DFT results

HfTl₂Se₃ (No. 11), start: r²SCAN, carriers: holes; G0W0@r2SCAN; minimum directional hole effective mass (G₀W₀): 0.14 m₀; mh* (G0W0, heaviest direction): 0.85 m₀; assured hole density-of-states effective mass (G0W0): 0.44 m₀; G₀W₀ valence-band complexity factor: 1.6; assured Fermi surface complexity factor for holes from G0W0: 1.6
MoW₃Se₈ (No. 187), start: r²SCAN, carriers: holes; G0W0@r2SCAN; minimum directional hole effective mass (G₀W₀): 0.63 m₀; mh* (G0W0, heaviest direction): 5.36 m₀; assured hole density-of-states effective mass (G0W0): 0.91 m₀; G₀W₀ valence-band complexity factor: 1.3; assured Fermi surface complexity factor for holes from G0W0: 0.8
Mg3SeS2 (P-3m1), start: r²SCAN, carriers: holes; G0W0@r2SCAN; minimum directional hole effective mass (G₀W₀): 0.45 m₀; p-type DOS effective mass md* at the G₀W₀ level: 1.27 m₀; assured hole density-of-states effective mass (G0W0): 1.27 m₀; G₀W₀ valence-band complexity factor: 2.6; assured Fermi surface complexity factor for holes from G0W0: 2.6